{"formula": "La₂Pd₃GaSn₄", "sg": "P4̄m2, tetragonal", "xc": "r2SCAN", "calculated band gap with spin-orbit coupling [eV]": 0.00}
{"formula": "CuMnSn2Se5", "sg": "Cmc21", "xc": "r2SCAN", "calculated band gap with spin-orbit coupling [eV]": 0.00}
{"formula": "La₆Sb₅S", "sg": "C2/m, monoclinic", "xc": "r2SCAN+rVV10", "calculated band gap with spin-orbit coupling [eV]": 0.00}
{"formula": "LaPdAu4", "sg": "P-6m2", "xc": "r2SCAN", "calculated band gap with spin-orbit coupling [eV]": 0.00}
{"formula": "ZrMn₆AlSn₅", "sg": "P6̄m2, hexagonal", "xc": "r2SCAN", "calculated band gap with spin-orbit coupling [eV]": 0.00}
{"formula": "Ca₄Nb₂O₉", "sg": "P1, triclinic", "xc": "HSE06", "calculated band gap with spin-orbit coupling [eV]": 4.08}
{"formula": "W₂MoAl", "sg": "Ama2, orthorhombic", "xc": "r2SCAN", "calculated band gap with spin-orbit coupling [eV]": 0.00}
{"formula": "Ti₂NbIr₅", "sg": "Pbam, orthorhombic", "xc": "r2SCAN", "calculated band gap with spin-orbit coupling [eV]": 0.00}
{"formula": "Pd₆AuAs", "sg": "C2/m, monoclinic", "xc": "r2SCAN", "calculated band gap with spin-orbit coupling [eV]": 0.00}
{"formula": "Hf₅MoFe₄", "sg": "P4/mmm, tetragonal", "xc": "r2SCAN", "calculated band gap with spin-orbit coupling [eV]": 0.00}
{"formula": "Sr₂IrBiN", "sg": "P4/mmm, tetragonal", "xc": "r2SCAN+rVV10", "calculated band gap with spin-orbit coupling [eV]": 0.00}
{"formula": "La₄Pa₃ZrN₈", "sg": "R3̄m, rhombohedral", "xc": "r2SCAN", "calculated band gap with spin-orbit coupling [eV]": 0.00}
{"formula": "TiPd5Au6", "sg": "Cmmm", "xc": "r2SCAN", "calculated band gap with spin-orbit coupling [eV]": 0.00}
{"formula": "Mg₃₀FeSnO₃₂", "sg": "P4/mmm, tetragonal", "xc": "HSE06", "calculated band gap with spin-orbit coupling [eV]": 2.88}
{"formula": "LaSbAs2", "sg": "Cm", "xc": "HSE06", "calculated band gap with spin-orbit coupling [eV]": 0.00}
{"formula": "Sc₂ZnSn", "sg": "P4/mmm, tetragonal", "xc": "r2SCAN", "calculated band gap with spin-orbit coupling [eV]": 0.00}
{"formula": "Ni₂Pd₆Pt", "sg": "C2/m, monoclinic", "xc": "r2SCAN", "calculated band gap with spin-orbit coupling [eV]": 0.00}
{"formula": "SrIrAl", "sg": "Pbcm, orthorhombic", "xc": "r2SCAN", "calculated band gap with spin-orbit coupling [eV]": 0.00}
{"formula": "Ir₄Al", "sg": "I4/m, tetragonal", "xc": "r2SCAN", "calculated band gap with spin-orbit coupling [eV]": 0.00}
{"formula": "Mg₃Au₄Ga₇", "sg": "C2/m, monoclinic", "xc": "r2SCAN", "calculated band gap with spin-orbit coupling [eV]": 0.00}
{"formula": "CoRu₄Ir₄", "sg": "I4/mmm, tetragonal", "xc": "r2SCAN", "calculated band gap with spin-orbit coupling [eV]": 0.00}
{"formula": "Ta3Mo", "sg": "Cmmm", "xc": "r2SCAN", "calculated band gap with spin-orbit coupling [eV]": 0.00}
{"formula": "W2Mo", "sg": "P-3m1", "xc": "r2SCAN", "calculated band gap with spin-orbit coupling [eV]": 0.00}
{"formula": "KAg₂HfCl₈", "sg": "P1̄, triclinic", "xc": "r2SCAN+rVV10", "calculated band gap with spin-orbit coupling [eV]": 0.00}